{"compound": "orthorhombic SrLaAgS₃", "space_group": "Pnma", "method": "r²SCAN", "distance to the next valence band [eV]": 0.14}
{"compound": "monoclinic C₄H₄Br₂O₄", "space_group": "P2₁/c", "method": "r2SCAN+rVV10", "distance to the next valence band [eV]": 0.02}
{"compound": "Na2MgSe2", "space_group": "Ibam", "method": "r2SCAN+rVV10", "distance to the next valence band [eV]": 0.04}
{"compound": "orthorhombic SrY₂Te₄", "space_group": "Pnma", "method": "r2SCAN+rVV10", "distance to the next valence band [eV]": 0.08}
{"compound": "orthorhombic Rb₂PtTeS", "space_group": "Imm2", "method": "r2SCAN+rVV10", "distance to the next valence band [eV]": 0.38}
{"compound": "tetragonal SmPaGe₂O₈", "space_group": "I4̄m2", "method": "r²SCAN", "distance to the next valence band [eV]": 0.00}
{"compound": "Cs3Sc3TiS8", "space_group": "R-3m", "method": "r2SCAN+rVV10", "distance to the next valence band [eV]": 0.00}
{"compound": "monoclinic ordered Cd₀.₅Zn₀.₅Te₀.₂₅Se₀.₇₅", "space_group": "C2", "method": "r2SCAN+rVV10", "distance to the next valence band [eV]": 0.00}
{"compound": "monoclinic Ca₂Si₅N₈", "space_group": "Cc", "method": "r²SCAN", "distance to the next valence band [eV]": 0.16}
{"compound": "Rb2W2O7", "space_group": "P21/c", "method": "r²SCAN", "distance to the next valence band [eV]": 0.00}
{"compound": "Tl4YCl7", "space_group": "C2/m", "method": "r2SCAN+rVV10", "distance to the next valence band [eV]": 0.26}
{"compound": "triclinic C₁₂H₁₂CdCl₂N₄", "space_group": "P1̄", "method": "r2SCAN+rVV10", "distance to the next valence band [eV]": 0.03}
{"compound": "hexagonal aluminum monotelluride", "space_group": "P6₃/mmc", "method": "r2SCAN+rVV10", "distance to the next valence band [eV]": 0.95}
{"compound": "orthorhombic Ba₃GaS₄Br", "space_group": "Pnma", "method": "r2SCAN+rVV10", "distance to the next valence band [eV]": 0.00}
{"compound": "cubic Rb₄U₃SnS₁₂", "space_group": "Im3̄m", "method": "r2SCAN+rVV10", "distance to the next valence band [eV]": 0.15}
{"compound": "PbZnSiO4", "space_group": "Pna21", "method": "r²SCAN", "distance to the next valence band [eV]": 0.00}